DFT results

According to Stillinger-Weber (force field), Cd₄Hg₂SeTe₅ [P3m1] (biaxially strained by -2.4% in the (0001) plane) has a cell volume per atom of 31.9 Å^3/atom.
According to DFT (PBEsol), Sc₃GaO₆ [R3] (biaxially strained by +1.5% in the (112̄0) plane) (remark: doubtful) has a hole effective mass (harmonic mean over directions) of 1.362 m₀.
At the MEAM (force field) level, Mn2FeNi9 [Cmmm] (-2% biaxial strain in the (001) plane) shows a cell volume per atom of 11.1 Å^3/atom.
According to PET-OMat-S (machine-learned potential), TlScO₂ [R3̄m] has a softest optical mode frequency at q = 0 (negative if unstable) of 34.06 cm⁻¹.